Simulation summary

- LiCu₂VSe₄ (P4̄2m, tetragonal), temperature: 300: Boltzmann equation in PET-MAD, on a structure that the potential relaxed and DFT didn't mean lattice thermal conductivity at 300 K by the Boltzmann equation in a learned potential 3.01 W/(m K), lattice thermal conductivity in its best direction at 300 K by the Boltzmann equation in a learned potential 4.04 W/(m K), lattice thermal conductivity in its worst direction at 300 K by the Boltzmann equation in a learned potential 0.95 W/(m K), ratio of the best direction's lattice thermal conductivity to the worst's at 300 K by the Boltzmann equation in a learned potential 4.26, mean lattice thermal conductivity with one isotope of each element at 300 K by the Boltzmann equation in a learned potential 3.05 W/(m K), mean width of the phonons, as a share of their frequency, at 300 K by the Boltzmann equation in a learned potential 3.49 %
- palladium dioxide (Pnnm, orthorhombic), temperature: 300: Boltzmann equation in PET-MAD, on a structure that the potential relaxed and DFT didn't mean lattice thermal conductivity at 300 K by the Boltzmann equation in a learned potential 33.75 W/(m K), lattice thermal conductivity in its best direction at 300 K by the Boltzmann equation in a learned potential 45.06 W/(m K), lattice thermal conductivity in its worst direction at 300 K by the Boltzmann equation in a learned potential 26.58 W/(m K), ratio of the best direction's lattice thermal conductivity to the worst's at 300 K by the Boltzmann equation in a learned potential 1.70, mean lattice thermal conductivity with one isotope of each element at 300 K by the Boltzmann equation in a learned potential 35.30 W/(m K), mean width of the phonons, as a share of their frequency, at 300 K by the Boltzmann equation in a learned potential 0.80 %